Computed values

Calculations on BaPd2O3 in I41/amd, No. 141 with r2SCAN yield a ΔEf of -1.41 eV per atom.